DFT results

When MoF6 adsorbed on bare Mo(110) (coverage 0.89 per nm², intact) is calculated with vdW-DF2 (remark: the same calculation in r2SCAN+rVV10 missed its lab check; at best metastable, as a reacted form is lower in r2SCAN+rVV10), the adsorption energy (negative if bound) is -2.96 eV.
We ran RPA@PBEsol//r2SCAN+rVV10 on HCl on a-Al2O3 with 7.2 F per nm² (coverage 0.90 per nm², intact) (remark: not checked against measurements; one small patch, and a learned potential made the glass; the surface is metastable, as it has a lower form; a bond of the surface opens) and found that its adsorption energy (negative if bound) is -0.46 eV.
When pyridine adsorbed on bare α-quartz SiO2(0001), closed by siloxane bridges (coverage 0.70 per nm², intact) is calculated with r2SCAN+rVV10 (remark: not checked against measurements), the adsorption energy (negative if bound) is -0.40 eV.
When Ni(CH2CHCH2)2 adsorbed on Ni-terminated δ-Ni2Si(100) (axes b < a < c) is calculated with RPBE//rev-vdW-DF2 (remark: the same calculation in rev-vdW-DF2 missed its lab check), the adsorption energy E_ads (negative = bound) is -1.18 eV and the ΔE_f (vs. Ni(s), CH4(g), H2(g)) is 6.58 eV.
We ran RPBE//rev-vdW-DF2 on AlF surface species on an Al3Ta(110) slab with aluminum termination (remark: the same calculation in rev-vdW-DF2 missed its lab check) and found that its adsorption energy E_ads (negative = bound) is -1.17 eV and its ΔE_f (vs. Al(s), HF(g), H2(g)) is -1.12 eV.
We ran r2SCAN+rVV10 on F2 on chlorine-terminated monoclinic HfO2(-111) with terminal and bridging Cl densities of 2.3 and 6.9 per nm² (coverage 0.76 per nm², intact) (remark: not checked against measurements; at best metastable, as a reacted form is lower in r2SCAN+rVV10) and found that its adsorption energy (negative if bound) is -0.27 eV.
We ran optB88-vdW//rev-vdW-DF2 on AlF adsorbed on Ir(111) (remark: the same calculation in rev-vdW-DF2 missed its lab check) and found that its adsorption energy E_ads (negative = bound) is -3.34 eV and its ΔE_f (vs. Al(s), HF(g), H2(g)) is -3.49 eV.
When N2H4(ad) on a Ru(0001) slab preloaded with 2.5 acac ligands per nm² (1.59 nm² cell, acac: acetylacetonate) is calculated with r2SCAN+rVV10//rev-vdW-DF2 (remark: the same calculation in rev-vdW-DF2 missed its lab check on clean surfaces), the adsorption energy E_ads (negative = bound) is -2.40 eV.
We ran r2SCAN+rVV10 on GaEt3 adsorbed on bare bixbyite In2O3(111) (coverage 0.56 per nm², intact) (remark: not checked against measurements) and found that its adsorption energy (negative if bound) is -1.88 eV.
When SiMe3Cl adsorbed on Si(100)-(2×1), with one F on each dimer atom (coverage 0.85 per nm², intact) is calculated with HSE06-D3//r2SCAN+rVV10 (remark: not checked against measurements), the adsorption energy (negative if bound) is -0.54 eV.
We ran RPBE-D3//r2SCAN+rVV10 on HCl adsorbed on a bare anatase TiO2(001) slab (coverage 0.78 per nm², intact) (remark: not checked against measurements; the real surface's reconstruction is left out; at best metastable, as a reacted form is lower in r2SCAN+rVV10; a bond of the surface opens) and found that its adsorption energy (negative if bound) is -0.34 eV.
We ran r2SCAN+rVV10//rev-vdW-DF2 on AlH2I surface species on an Al3Ti(110) slab with aluminum termination (remark: the same calculation in rev-vdW-DF2 missed its lab check) and found that its adsorption energy E_ads (negative = bound) is -2.28 eV and its ΔE_f (vs. Al(s), HI(g), H2(g)) is -2.27 eV.
When trisilylamine adsorbed on bare Cu(111) (coverage 1.14 per nm², intact) is calculated with vdW-DF2 (remark: the same calculation in r2SCAN+rVV10 missed its lab check), the adsorption energy (negative if bound) is -0.47 eV.
When Zr(NEtMe)4 adsorbed on bare MgO(100) (coverage 0.71 per nm², intact) is calculated with ωB97M-V//r2SCAN+rVV10 (remark: not checked against measurements), the adsorption energy (negative if bound) is -2.01 eV.
When CH3NCH2 adsorbate on the silicon-terminated (111) face of TiSi2 in the C54 structure is calculated with rev-vdW-DF2 (remark: this method missed its lab check), the adsorption energy E_ads (negative = bound) is -1.76 eV and the formation energy referenced to gas-phase CH4, NH3 and H2 is 1.34 eV.
We ran r2SCAN+rVV10 on pyridine adsorbed on bare GaN(10-10) (coverage 1.01 per nm², intact) (remark: not checked against measurements) and found that its adsorption energy (negative if bound) is -1.69 eV.
We ran optB88-vdW//rev-vdW-DF2 on surface-bound O2 on (10-11)-oriented hexagonal MoSi2 with silicon termination (remark: the same calculation in rev-vdW-DF2 missed its lab check) and found that its adsorption energy E_ads (negative = bound) is -2.92 eV and its formation energy relative to H2O(g) and H2(g) is 1.85 eV.
We ran r2SCAN+rVV10 on NH2 adsorbed on β-Si3N4(0001) with 6.0 F and 6.0 NH per nm² (coverage 0.67 per nm², intact) (remark: not checked against measurements) and found that its adsorption energy (negative if bound) is -0.37 eV.
We ran RPBE//rev-vdW-DF2 on adsorbed HN(CH3)2 on Al/Ir-terminated IrAl(110) (remark: the same calculation in rev-vdW-DF2 missed its lab check) and found that its adsorption energy E_ads (negative = bound) is -0.46 eV and its formation energy referenced to gas-phase CH4, NH3 and H2 is 1.73 eV.
When adsorbed HCOOH on Rh(111) (cyclopentadienyl precoverage 1.9 nm⁻²) (1.57 nm² cell) is calculated with rev-vdW-DF2 (remark: this method missed its lab check on clean surfaces; an adsorbed state may be short-lived), the adsorption energy E_ads (negative = bound) is -0.66 eV.
We ran vdW-DF2 on atomic F adsorbed on bare NiSi(010), in the setting Pnma, whose b is the shortest axis (coverage 0.89 per nm²) (remark: not checked against measurements; the thin slab distorts; the surface is metastable, as it has a lower form) and found that its adsorption energy (negative if bound) is -5.23 eV and its E_ad referenced to 0.5 F2 is -4.32 eV.
When 3-hexyne adsorbed on bare θ-TaN(0001), ending in Ta (coverage 1.12 per nm², intact) is calculated with vdW-DF2 (remark: the same calculation in r2SCAN+rVV10 missed its lab check; the surface is metastable, as it has a lower form), the adsorption energy (negative if bound) is -3.87 eV.
We ran RPBE on atomic Cl adsorbed on TiN(111), with a full layer of O in the places of the next N (coverage 1.08 per nm²) (remark: not checked against measurements; an idealized termination; a bond of the surface opens) and found that its adsorption energy (negative if bound) is -3.37 eV and its E_ad referenced to 0.5 Cl2 is -2.07 eV.
We ran r2SCAN+rVV10 on atomic Cl adsorbed on Co(0001), with a full layer of H in fcc hollows (coverage 1.19 per nm²) (remark: not checked against measurements) and found that its adsorption energy (negative if bound) is -2.56 eV and its E_ad referenced to 0.5 Cl2 is -1.25 eV.
We ran r2SCAN+rVV10 on AlEt3 adsorbed on bare Ge(100), with buckled dimers (p(2×2)) (coverage 0.78 per nm², intact) (remark: this method missed its lab check; counts from the monomer, though the vapour can be largely dimers; at best metastable, as a reacted form is lower in r2SCAN+rVV10) and found that its adsorption energy (negative if bound) is -1.34 eV.
When In(NMe2)3 adsorbed on hydroxylated β-Ga2O3(010), with 5.8 terminal OH and 5.8 bridging OH per nm² (coverage 0.73 per nm², intact) is calculated with RPBE-D3//r2SCAN+rVV10 (remark: not checked against measurements; counts from the monomer, though the vapour can be largely dimers; at best metastable, as a reacted form is lower in r2SCAN+rVV10; a bond of the surface opens), the adsorption energy (negative if bound) is -1.98 eV.